Computed values

Sr2Pb (Fm-3m) was studied in r²SCAN, where its density equals 4.85 g/cc, its ΔE vs. competing phases equals 22 meV per atom and its cohesive energy (E_coh) equals 2.83 eV atom⁻¹.
Within r²SCAN, Al2CN (P-4m2) is found to have a density of 2.95 g/cc, a ΔE vs. competing phases of 380 meV per atom, a cohesive energy (E_coh) of 5.43 eV atom⁻¹ and a D(E_F) of 0.18 per eV per atom.